Simulation summary

Formula  Space group  Case  Functional  Remark  Softest optical mode frequency at q = 0 (negative if unstable) [1/cm]
cubic dilithium sulfide  -  -  PET-OMat-S+D3(BJ) (machine-learned potential)  -  369.0
HfWN₂  No. 187  -  DFT-PBEsol  -  133.8
D03-ordered triiron aluminide  -  P = 10 GPa  DFT-r2SCAN  doubtful  206.1
Nb2CPb  P63/mmc  -  PET-OMat-S (machine-learned potential)  -  52.34